First-principles data

rhombohedral Ca3Sr2Ba2 [R-3m, #166] was studied in HSE, where its N(E) within ~0.4 eV of EF equals 1.208 states/eV per atom. Within r²SCAN, the (0001) surface of Ba3CrN3 [P63/m] (8.1 Å film) is found to have a mean nearest-neighbor separation of 2.166 Å, a film thickness (nucleus to nucleus) of 5.399 Å and a minimum distance between any two atoms of 1.714 Å. Within rev-vdW-DF2, an ultrathin sheet of monoclinic SbGaSe2Te [Pm, #6] (2 monolayers) is found to have a calculated Eg (direct) of 0.445 eV. Within r²SCAN, rhombohedral In4PdPt2(10-11) surface [R-3m, #166] (thickness t = 7.2 Å) is found to have a surface energy σ of 0.8 J m⁻².